[hybrid DFT (HSE06)] rhombohedral ordered NaTa₀.₅Nb₀.₅O₃ (space group R3): calculated smallest valence-to-conduction band gap at the same k-point = 4.260 eV
[SevenNet-l3i5+D3(BJ) (machine-learned potential)] tetragonal C₄H₁₂Br₂CuN₂₀ (space group P4nc) (remark: without LO-TO splitting): top zone-centre optical mode = 3443 cm⁻¹
[optPBE-vdW] trigonal TaHf₂Cu₆As₆ (space group P-31m), -1.5% isotropic strain within the (11-20) plane: volume per atom = 17.1 Å³/atom
[HSEsol] AlB2-type CrB₂, +2% equibiaxial strain in (0001), other strain components zero (remark: doubtful): energy relative to the unstrained structure = 14.54 meV atom⁻¹, direction-averaged in-plane stress σ_ip (positive for tension) = 14.07 GPa
[TM] trigonal Zn₆N (space group P-31m), with the lattice vectors of Cr₆N: DOS near E_F (about ±0.2 eV) = 0.452 states/eV per atom
[MACE-MPA-0 (machine-learned potential)] Ti3MoRu3Co (space group P4mm): elastic constant C44 = 79.51 GPa, Hill-averaged Poisson ratio = 0.342, polycrystalline longitudinal sound velocity = 6.240 km s⁻¹, isotropic aggregate V_S = 3.061 km s⁻¹, Debye temperature from elastic constants = 421.8 K
[HISS] monoclinic CH₇P₇O₄ (space group Pc), +2% isotropic strain within the (100) plane: electron effective mass m* = 2.35 m_e
[r²SCAN+D3(BJ)-ATM] monoclinic C₆Cl₂N₄S₂ (space group P2₁/c), external pressure of 2 GPa: electron effective mass m* = 1.49 m_e